Computed values

the aqueous cleavage of the Si-O bond of SiF3-OSi(OH)3 (a cluster model of SiO2) by HF2⁻, no further explicit waters, etchant at 1 mol/L, associative path
functional: ωB97M-V/C-PCM//B3LYP-D4
remark: this method missed its lab check; the change with temperature is unreliable; with so few waters the barrier may be far off
log10 of the Eyring rate per bond in s⁻¹ (80 °C, 1 mol/L of etchant): 3.9